- layered perovskite NiRb2F4, Fe dopant on a Ni site, 1/4 substitution: PBEsol+DMFT largest persistent d-electron local moment in the paramagnet 3.905 μ_B, maximum short-time (τ = 0) d-shell moment 3.917 μ_B
- Sr6SeTe5 (C2/m, No. 12): HSE12s calculated E_gap 2.49 eV
- ordered Ir3Te7.5Se0.5 (P-1, No. 2), well-separated dopants: r²SCAN minimum distance between the two selenium atoms 5.321 Å
- Ba3Al5 (P63/mmc), neutral Al vacancy (10-fold site), 32-atom cell, Al-rich: GGA-PBEsol formation energy E_f 1.72 eV
- AuFeSr2O6(11-20) surface (R-3, No. 148), 11.2 Å thick film: HSE (remark: not the ground state) net spin moment 0.40 μB/atom
- 4H-SiC, Zn dopant on a Si site (site 2 of 2), 1/16 substitution: GGA-PBEsol (remark: doubtful) substitution energy E_sub 4.24 eV
- Co2SrN2 (I4/mcm, No. 140): r2SCAN+rVV10 mean atomic volume 14.7 Å³ per atom
- ordered WSe0.5Te1.5 (P2_1/m, No. 11), sheet, 1 monolayer: GW (G₀W₀@PBEsol) calculated E_gap 1.83 eV
- ordered Ba0.25Sr0.5Ca0.25Se (P2/m, No. 10): HSE cell parameter a 7.707 Å, lattice constant b 4.450 Å, c-axis lattice parameter 7.714 Å
- CrTl2NaCl6(11-20) surface (P-3m1, No. 164), 13.8 Å thick film: AM05 net spin moment 0.30 μB/atom
- La2CuIn7 (P4mm), neutral In vacancy (site 2 of 5), 30-atom cell: optB88-vdW mean density of states in a window of roughly ±0.4 eV centred on EF 0.433 states/eV per atom
- Sb3Te2Se2 (C2/m): PET-OMAD-S (machine-learned potential) formation energy -0.14 eV/atom